Simulation summary

Task: estimate the r2SCAN+rVV10 result for H2 adsorbed on a full inhibitor layer of pyridine (bound by pyridine → C5H4N* + ½ H2; 4.6 per nm²) on pristine Mo(110) (1.54 nm² surface unit cell).
Answer: shortest H–C distance between the molecule and the surface (H in the molecule, C in the surface) 2.88 Å and net Bader charge on the adsorbed molecule 0.00 e